Computed values

crystal  symmetry  method  remark  me* [m0]
half-Heusler ZrRhBi  -  r2SCAN  -  1.53
SrCaAuBi  F-43m  rSCAN  doubtful  0.31
HfSnGe2O8  Imm2  PBEsol  -  0.26
ordered BaAgBiSe0.5S2.5  Pm  r2SCAN  -  0.37
FrKTiCl6  F-43m  HSE06  doubtful  2.82
ordered Mg0.25Cd0.5Zn0.25S0.25Se0.75  Pm  r2SCAN  -  0.15
YLuO3  R32  optB88-vdW  -  0.45
CsSnTe2S  P1  PBEsol  -  0.27